Computed values

At the r²SCAN with spin–orbit coupling level, ScSbS3 (space group P2_1/m) (remark: The undoped crystal's own electrons and holes change the coefficient by 10 μV/K or more up to 10¹⁸ per cm³ at 900 K, and the second set's often at heavier doping and lower temperature too. Those values hang on the gap, and on giving electrons and holes the same relaxation time. r2SCAN usually makes a gap too narrow. HSE06 gives these bands a gap of 1.31 eV) shows an intrinsic electron or hole concentration at 600 K of 1.2e+16 per cm³ and an intrinsic electron or hole concentration at 900 K of 4e+17 per cm³. At the HSE06 with spin–orbit coupling level, MgTiIrGa intermetallic (space group F-43m) shows an intrinsic electron or hole concentration at 900 K of 7e+16 per cm³. According to HSE06 with spin–orbit coupling, BiCuS (space group P1) has an intrinsic electron or hole concentration at room temperature of 1.4e+20 per cm³, an intrinsic electron or hole concentration at 600 K of 1.8e+20 per cm³ and an intrinsic electron or hole concentration at 900 K of 2.5e+20 per cm³. According to HSE06 with spin–orbit coupling, BaZnGe (space group P63/mmc) has an intrinsic electron or hole concentration at room temperature of 3.1e+20 per cm³, an intrinsic electron or hole concentration at 600 K of 3.4e+20 per cm³ and an intrinsic electron or hole concentration at 900 K of 3.9e+20 per cm³. According to HSE06 with spin–orbit coupling, Cu2HgGeSe2S2 (space group Fmm2) has an intrinsic electron or hole concentration at 600 K of 6.9e+15 per cm³ and an intrinsic electron or hole concentration at 900 K of 2.1e+17 per cm³. According to r²SCAN with spin–orbit coupling, Bi2MoO6 (bismuth molybdenum oxide) (space group Cmce) (remark: The undoped crystal's own electrons and holes change the coefficient by 10 μV/K or more up to 10¹⁹ per cm³ at 600 K and up to 10²⁰ at 900 K, and the second set's often at heavier doping and lower temperature too. Those values, of which some even have their sign reversed, hang on the gap, and on giving electrons and holes the same relaxation time. r2SCAN usually makes a gap too narrow. HSE06 gives these bands a gap of 1.02 eV) has an intrinsic electron or hole concentration at room temperature of 9e+15 per cm³, an intrinsic electron or hole concentration at 600 K of 2.6e+18 per cm³ and an intrinsic electron or hole concentration at 900 K of 2e+19 per cm³. According to r²SCAN with spin–orbit coupling, BaYAgTeSe2 (space group Cmcm) has an intrinsic electron or hole concentration at 600 K of 6e+14 per cm³ and an intrinsic electron or hole concentration at 900 K of 5.4e+16 per cm³. At the HSE06 with spin–orbit coupling level, Cd4ZnO5 (space group R3m) shows an intrinsic electron or hole concentration at 600 K of 1.4e+15 per cm³ and an intrinsic electron or hole concentration at 900 K of 8.8e+16 per cm³.